Calculated properties

PET-OMat-S (machine-learned potential) run on CaIrB (P-6m2) finished: lowest zone-centre optic mode frequency (negative when imaginary) = 121.6 cm⁻¹
vdW-DF2 run on ZnCdO2 (P4/mmm), +2.4% uniaxial strain along [001] finished: lowest zone-centre optic mode frequency (negative when imaginary) = -158.0 cm⁻¹
DFT-HSE06 run on Ca6TiS8 (Fm-3m) finished: lowest zone-centre optic mode frequency (negative when imaginary) = 106.7 cm⁻¹
DFT-PBEsol run on stannite-type Cu2ZnSiTe4, -2.4% biaxial strain in the (100) plane finished: lowest zone-centre optic mode frequency (negative when imaginary) = 46.68 cm⁻¹
DFT (LDA) run on TaPt (P4/mmm) finished: lowest zone-centre optic mode frequency (negative when imaginary) = 124.9 cm⁻¹
DFT-HSE06 run on Ti6O (P-31m), +1% biaxial strain in the (11-20) plane finished: lowest zone-centre optic mode frequency (negative when imaginary) = 171.1 cm⁻¹
Stillinger-Weber (force field) run on Zn5S3SeTe (R3m), +1.5% biaxial strain in the (10-10) plane finished: lowest zone-centre optic mode frequency (negative when imaginary) = 41.78 cm⁻¹
SevenNet-l3i5 (machine-learned potential) run on MgZr2Al (P4/mmm) finished: lowest zone-centre optic mode frequency (negative when imaginary) = 126.4 cm⁻¹
DFT-HSE06 run on Ir2CoNi (C2/m) finished: lowest zone-centre optic mode frequency (negative when imaginary) = 117.9 cm⁻¹
DFT-PBEsol run on HfPdGe (F-43m) finished: lowest zone-centre optic mode frequency (negative when imaginary) = 171.7 cm⁻¹, ⟨ε∞⟩ = 18.52, average κL at room temperature = 17.89 W/(m K), directionally averaged lattice thermal conductivity at room temperature without isotope scattering = 18.41 W/(m K), orientationally averaged refractive index in the long-wavelength limit = 4.304, birefringence Δn (ne − no) = 0.000
PET-OMat-S (machine-learned potential) run on BaNiZn (P-6m2) finished: lowest zone-centre optic mode frequency (negative when imaginary) = 88.34 cm⁻¹
PET-MAD-S 1.6 (machine-learned potential) run on CaMg2Al2N4 (Cm) finished: lowest zone-centre optic mode frequency (negative when imaginary) = 121.1 cm⁻¹
DFT-HSE06 run on LuCuGe (P63mc) finished: lowest zone-centre optic mode frequency (negative when imaginary) = 97.59 cm⁻¹
DFT-r2SCAN run on MgGeN2O8 (C2/m) finished: lowest zone-centre optic mode frequency (negative when imaginary) = -288.8 cm⁻¹, ⟨ε∞⟩ = 3.659, orientationally averaged refractive index in the long-wavelength limit = 1.913
optB88-vdW run on Sr3AuN (Pm-3m) finished: lowest zone-centre optic mode frequency (negative when imaginary) = 40.61 cm⁻¹
PET-OMat-S+D3(BJ) (machine-learned potential) run on Nb2AsP (Pc), +5.4% shear strain between [100] and [010] finished: lowest zone-centre optic mode frequency (negative when imaginary) = 130.7 cm⁻¹
LDA+SOC run on LiLaSTe (P3m1) finished: lowest zone-centre optic mode frequency (negative when imaginary) = 89.41 cm⁻¹
SOGGA run on CaNiSi2 (P63/mmc) finished: lowest zone-centre optic mode frequency (negative when imaginary) = 95.24 cm⁻¹
DFT-PBEsol run on HfTi2SiC4 (P3m1), +0.8% biaxial strain in the (0001) plane finished: lowest zone-centre optic mode frequency (negative when imaginary) = 78.85 cm⁻¹
DFT-PBEsol run on Cu2Co2PtNi (P4/mmm), -1% biaxial strain in the (001) plane finished: lowest zone-centre optic mode frequency (negative when imaginary) = 87.43 cm⁻¹
DFT-PBEsol run on α-Zn2V2O7 (C2/c), -0.5% uniaxial strain along [001] finished: lowest zone-centre optic mode frequency (negative when imaginary) = 72.03 cm⁻¹, ⟨ε∞⟩ = 4.479, orientationally averaged refractive index in the long-wavelength limit = 2.116
PET-OMat-S (machine-learned potential) run on B3AlP3As (Pmm2) finished: lowest zone-centre optic mode frequency (negative when imaginary) = 120.8 cm⁻¹
PET-MAD-S 1.6 (machine-learned potential) run on HfNbTa2Ge2 (Cmcm), at 2.5 GPa finished: lowest zone-centre optic mode frequency (negative when imaginary) = -57.27 cm⁻¹
DFT-r2SCAN run on InGa5Sb6 (R3), -2% biaxial strain in the (0001) plane finished: lowest zone-centre optic mode frequency (negative when imaginary) = 38.99 cm⁻¹
PET-OMat-S (machine-learned potential) run on FeS (P63/mmc) finished: lowest zone-centre optic mode frequency (negative when imaginary) = -30.72 cm⁻¹
r2SCAN+D4 run on CdBiO2Cl (P21/m) finished: lowest zone-centre optic mode frequency (negative when imaginary) = 70.45 cm⁻¹, ⟨ε∞⟩ = 4.428, orientationally averaged refractive index in the long-wavelength limit = 2.104
PET-OMat-S (machine-learned potential) run on ZnO (P3m1), +2.4% biaxial strain in the (0001) plane finished: lowest zone-centre optic mode frequency (negative when imaginary) = 60.22 cm⁻¹
r2SCAN+D3(BJ) run on Hf2PtS5Se (P3m1), +2% uniaxial strain along [1-100] finished: lowest zone-centre optic mode frequency (negative when imaginary) = 20.71 cm⁻¹
DFT-HSE06 run on CsCuI2 (P4/nmm) finished: lowest zone-centre optic mode frequency (negative when imaginary) = -52.08 cm⁻¹
DFT-PBEsol run on In2CH2 (P-3m1) finished: lowest zone-centre optic mode frequency (negative when imaginary) = 105.8 cm⁻¹
DFT-PBEsol run on LaYBi2 (R-3m), -0.5% biaxial strain in the (10-10) plane finished: lowest zone-centre optic mode frequency (negative when imaginary) = 85.51 cm⁻¹
HSE12s run on MgTiPtZn (F-43m) finished: lowest zone-centre optic mode frequency (negative when imaginary) = 98.46 cm⁻¹